wurtzite GaN [P63mc], Pb on Ga's site, charge -1 by HSE06 => direction-independent on-site spring constant k of lead 14.6 eV/Å²